Computed values

With DFT (r2SCAN), we obtain for ZrAcSbO₆ (space group P3̄1c) a r2SCAN band gap before spin-orbit correction of 4.12 eV.
Calculations on InRh₃Hf₂ (space group P3̄m1) with DFT (r2SCAN) yield a partial DOS of Hf 5d states at EF per eV and Hf atom of 0.44, a partial DOS of Rh 4d states at EF per eV and Rh atom of 0.84, a partial DOS of In 5s states at EF per eV and In atom of 0.037 and a partial DOS of In 5p states at EF per eV and In atom of 0.46.